SnSe [P63mc], on the lattice of GeSe by r2SCAN+rVV10 (remark: without LO-TO splitting) => highest zone-center phonon frequency 239 cm-1
ordered Mg0.25Hg0.75O [P-43m, No. 215] by HISS (remark: doubtful) => calculated smallest direct gap 0.998 eV
SrSn4Se5 [Immm, No. 71], uniaxial strain ε = -1% along [010] by r2SCAN => lowest optical phonon at the zone centre (negative if imaginary) -50.28 cm⁻¹
Cr2IrAu5 [I4/mmm, No. 139] by MACE-MPA-0 (machine-learned potential) => transverse speed of sound in a polycrystal 1.699 km/s, elastic Debye temperature 222.4 K
Zr2NbNi2 [Immm, No. 71] by LDA (remark: doubtful: it includes the strain energy of another functional's geometry) => formation energy -0.2 eV/atom
TiNbCN [P4/mmm], on the lattice of ZrNbCN by r2SCAN => mean distance to the nearest neighbour 2.259 Å, mean distance from the Ti site to its 6 nearest neighbours 2.270 Å
ordered Na0.5K0.5In0.5Ga0.5F3 [F-43m, No. 216] by LDA => static dielectric constant 31
Rb2KAt3 [P-3m1, No. 164] by TM => hole mass (harmonic mean over directions) 0.883 m_e
Sc2HfZnN [P4/mmm] by PBEsol => density of states within about 0.2 eV of the Fermi level 0.365 states/eV per atom, shear modulus (Hill average) 98.31 GPa, Young's modulus (Hill average) 236.2 GPa, elastic constant C11 265.7 GPa, elastic constant C12 48.86 GPa, elastic constant C13 59.49 GPa
CsRb2LaI6 [R3, No. 146] by GW (G₀W₀@HSE06) => calculated band gap 6.2 eV
scandium tantalate (ScTaO4) [Cmmm, No. 65] by HSE06 => calculated band gap 4.3 eV
Y2LaInO [P4/mmm, No. 123] by r2SCAN => density 6.351 g/cm³, mean distance to the nearest neighbour 2.632 Å, lattice constant a 4.825 Å, lattice constant c 5.026 Å, mean distance from the La site to its 2 nearest neighbours 2.513 Å